Calculations on NbO2 [I41/amd] (+1.5% uniaxial strain along [001]) with MACE-MPA-0 (machine-learned potential) yield an energy relative to the unstrained structure of 1.475 meV/atom and a tension-positive uniaxial stress of 2.538 GPa.